Compound, Space group, Method, Calculated band gap [eV]
Hf2Ti3NbC2N4, P-3m1, PBEsol, 0.00
InSnAsSe, R3m, HSE06, 1.11